Simulation summary

hybrid DFT (HSE06) run on Si, substitutional Ga impurity neighboring a Mn interstitial defect, in its lowest form at each charge finished: P_min (q = +1, E_F at VBM), lowest principal value of the elastic dipole tensor P_ij (P > 0 for expansion) = 7.4 eV, intermediate principal value of the force dipole tensor (elastic dipole, positive for dilation of the crystal) in the +1 charge state, E_F at the valence band top = 7.4 eV, largest elastic dipole eigenvalue at charge +1, Fermi energy at the valence-band maximum (positive if the lattice expands) = 8.9 eV
DFT (r2SCAN) run on monoclinic InGaZnO4 (P2/m, #10), O monovacancy neighboring a Zn monovacancy, with its cations ordered, in its lowest form at each charge (remark: not checked against measurements) finished: P_min (q = +2, E_F at VBM), lowest principal value of the elastic dipole tensor P_ij (P > 0 for expansion) = -4.7 eV, intermediate principal value of the force dipole tensor (elastic dipole, positive for dilation of the crystal) in the +2 charge state, E_F at the valence band top = 4.7 eV, largest elastic dipole eigenvalue at charge +2, Fermi energy at the valence-band maximum (positive if the lattice expands) = 9.8 eV
DFT (r2SCAN) run on orthorhombic Si2N2O (Cmc21, #36), N monovacancy, in its lowest form at each charge (remark: not checked against measurements) finished: P_min (q = -1, E_F at VBM), lowest principal value of the elastic dipole tensor P_ij (P > 0 for expansion) = -13.7 eV, intermediate principal value of the force dipole tensor (elastic dipole, positive for dilation of the crystal) in the -1 charge state, E_F at the valence band top = 3.7 eV, largest elastic dipole eigenvalue at charge -1, Fermi energy at the valence-band maximum (positive if the lattice expands) = 8.7 eV
DD-r2SCAN run on 3C-SiC, substitutional Mo impurity at the Si site, in its lowest form at each charge (remark: not checked against measurements) finished: P_min (q = +1, E_F at VBM), lowest principal value of the elastic dipole tensor P_ij (P > 0 for expansion) = 7.8 eV, intermediate principal value of the force dipole tensor (elastic dipole, positive for dilation of the crystal) in the +1 charge state, E_F at the valence band top = 7.8 eV, largest elastic dipole eigenvalue at charge +1, Fermi energy at the valence-band maximum (positive if the lattice expands) = 10.9 eV
hybrid DFT (HSE06) run on monoclinic ZrO2 (P21/c), In on Zr's site, in its lowest form at each charge (remark: not checked against measurements) finished: P_min (q = -1, E_F at VBM), lowest principal value of the elastic dipole tensor P_ij (P > 0 for expansion) = 1.5 eV, intermediate principal value of the force dipole tensor (elastic dipole, positive for dilation of the crystal) in the -1 charge state, E_F at the valence band top = 2.8 eV, largest elastic dipole eigenvalue at charge -1, Fermi energy at the valence-band maximum (positive if the lattice expands) = 6.5 eV
DFT (PBEsol) run on α-Al2O3, substitutional Sc impurity at the Al site neighboring an Al monovacancy, in the lowest form on its migration path (remark: a rival form or path lies close; not checked against measurements) finished: P_min (q = -3, E_F at VBM), lowest principal value of the elastic dipole tensor P_ij (P > 0 for expansion) = 4.4 eV, intermediate principal value of the force dipole tensor (elastic dipole, positive for dilation of the crystal) in the -3 charge state, E_F at the valence band top = 29.3 eV, largest elastic dipole eigenvalue at charge -3, Fermi energy at the valence-band maximum (positive if the lattice expands) = 29.3 eV
DFT (r2SCAN) run on InP, P monovacancy neighboring a H interstitial defect, in its lowest form at each charge finished: P_min (q = +2, E_F at VBM), lowest principal value of the elastic dipole tensor P_ij (P > 0 for expansion) = 4.5 eV, intermediate principal value of the force dipole tensor (elastic dipole, positive for dilation of the crystal) in the +2 charge state, E_F at the valence band top = 5.7 eV, largest elastic dipole eigenvalue at charge +2, Fermi energy at the valence-band maximum (positive if the lattice expands) = 5.7 eV
DFT (r2SCAN) run on o-HfO2 (Pca21, #29), W interstitial defect, in the lowest form on its migration path (remark: not checked against measurements) finished: P_min (q = +2, E_F at VBM), lowest principal value of the elastic dipole tensor P_ij (P > 0 for expansion) = 16.0 eV, intermediate principal value of the force dipole tensor (elastic dipole, positive for dilation of the crystal) in the +2 charge state, E_F at the valence band top = 24.2 eV, largest elastic dipole eigenvalue at charge +2, Fermi energy at the valence-band maximum (positive if the lattice expands) = 29.1 eV